r2SCAN+D3(BJ) gives a neutral V_In center (site 3 of 4) in In4Al3P5Sb2 in #8 (42 atoms/cell) (remark: doubtful) a total spin moment ms of the cell of 0.963 Bohr magnetons.
GGA-PBEsol predicts that a neutral V_Sr center (site 2 of 2) in sodium strontium lanthanum sulfide (NaSr2LaS4) in #10 (32 atoms/cell) has a total spin moment ms of the cell of 1.99 Bohr magnetons and a maximum local spin moment of 0.331 Bohr magnetons.
PBEsol+U predicts that a Cd_Mn center in H2MnPCO6 in #12 (1 of 4 replaced) has a total spin moment ms of the cell of 15 Bohr magnetons and a maximum local spin moment of 4.711 Bohr magnetons.
r²SCAN gives a Cd_In center (site 2 of 3) in indium gallium aluminum antimonide (In2GaAlSb4) in #115 (1 of 8 replaced) (remark: doubtful) a total spin moment ms of the cell of 0.407 Bohr magnetons and a maximum local spin moment of 0.047 Bohr magnetons.